Mg$_{10}$Si$_{3}$O$_{18}$H$_{4}$ in Pnn2 was studied in r2SCAN+rVV10, where its bulk modulus B$_{0}$ equals 155 GPa. Measurements on Mg10Si3O18H4 (superhydrous phase B, Pnnm) find a bulk modulus of 142.6 GPa (quartz pressure standard, diamond anvil cell).

Within r2SCAN0, Li$_{2}$GeO$_{3}$ (lithium metagermanate) in Cmc2$_{1}$ is found to have a bulk modulus B$_{0}$ of 79 GPa.

zinc-blende GaAs in F-43m was studied in revPBE+D3, where its bulk modulus B$_{0}$ equals 70 GPa. In experiments on it, the bulk modulus is 75.4 GPa (298 K, adiabatic).

Within optB86b-vdW, filled skutterudite Fe$_{4}$CeP$_{12}$ in Im-3 is found to have a bulk modulus B$_{0}$ of 164 GPa. Measurements on it find a bulk modulus of 162 GPa (filled skutterudite, high-pressure X-ray diffraction).